First-principles data

r²SCAN run on Sb-doped ZnTe (F-43m, 2.8×10²⁰ cm⁻³, 1.56% of Te sites substituted), non-SOC calculation, ordered array of charge-neutral dopants, undoped r2SCAN+rVV10 cell parameters (remark: the same calculation in HSE06 missed its lab check; the mass is rough, as the band is strongly mixed) finished: hole Drude effective mass = 0.584 m_0, unscreened Drude plasma energy = 0.810 eV
r²SCAN run on BP (F-43m) with Si on 1.56% of the P sites (6.7×10²⁰ cm⁻³), periodic array of neutral dopants, at the undoped r2SCAN lattice, no spin-orbit coupling (remark: the same calculation in HSE06 missed its lab check) finished: hole Drude effective mass = 0.413 m_0, unscreened Drude plasma energy = 1.50 eV
r²SCAN run on c-Ge (Fd-3m) at a substitutional Mg doping level of 6.8×10²⁰ cm⁻³ (atomic fraction 1.56%), neutral dopants arranged periodically, fixed undoped r2SCAN cell, without spin-orbit interaction, E_c evaluated at L (remark: the same calculation in HSE06 missed its lab check; the band is ill-defined at some k-points; the mass is rough, as the band is strongly mixed) finished: hole Drude effective mass = 0.360 m_0, unscreened Drude plasma energy = 2.29 eV
TASK on r2SCAN+rVV10 geometries run on γ-InSe (R3m) with 2 % of the Se atoms substituted by P, i.e. 3.4×10²⁰ P per cm³, bulk layered crystal, periodic neutral dopants, site beside 3 In (lower half of its layer, along z), undoped r2SCAN+rVV10 lattice, site symmetry 3m, no SOC (remark: the same calculation in HSE06 missed its lab check; another form is close in energy, and other methods may prefer it; the mass is rough, as the band is strongly mixed) finished: hole Drude effective mass = 0.548 m_0, unscreened Drude plasma energy = 0.925 eV
r2SCAN on r2SCAN+rVV10 geometries run on 2H-MoTe2 (P63/mmc) with Nb on 4.17% of the Mo sites (5.4×10²⁰ cm⁻³), bulk layered crystal, periodic array of neutral dopants, at the undoped r2SCAN+rVV10 lattice, no spin-orbit coupling (remark: the same calculation in HSE06 missed its lab check; the sampled k-points may miss some valleys) finished: hole Drude effective mass = 1.32 m_0, unscreened Drude plasma energy = 0.753 eV
HSE06 on r2SCAN geometries run on AlAs (F-43m) with Ge on 6.25% of the As sites (1.4×10²¹ cm⁻³), periodic array of neutral dopants, at the undoped r2SCAN lattice, no spin-orbit coupling (remark: this method missed its lab check; the mass is rough, as the band is strongly mixed) finished: hole Drude effective mass = 0.526 m_0, unscreened Drude plasma energy = 1.89 eV
LAK on r2SCAN geometries run on ZnSe (F-43m) with As on 3.12% of the Se sites (6.9×10²⁰ cm⁻³), periodic array of neutral dopants, at the undoped r2SCAN lattice, no spin-orbit coupling (remark: the same calculation in HSE06 missed its lab check; the mass is rough, as the band is strongly mixed) finished: hole Drude effective mass = 0.755 m_0, unscreened Drude plasma energy = 1.12 eV
r²SCAN run on Be-doped AlAs (F-43m, 6.8×10²⁰ cm⁻³, 3.12% of Al sites substituted), periodic neutral impurities, r2SCAN lattice of the undoped host, spin-orbit coupling neglected (remark: the same calculation in HSE06 missed its lab check) finished: hole Drude effective mass = 0.552 m_0, unscreened Drude plasma energy = 1.31 eV
HSE06 on r2SCAN+rVV10 geometries run on MoSe2 (2H polytype, P63/mmc) containing 6.7×10²⁰ P atoms per cm³ on 2.08% of its Se lattice sites, bulk layered host at its undoped r2SCAN+rVV10 lattice constants, regularly spaced neutral dopants, without spin-orbit effects (remark: this method missed its lab check; the sampled k-points may miss some valleys) finished: hole Drude effective mass = 0.908 m_0, unscreened Drude plasma energy = 1.01 eV